DFT results

Cu2CrCl6 [P-1]; r2SCAN+U+rVV10; volume 20.5 A^3/atom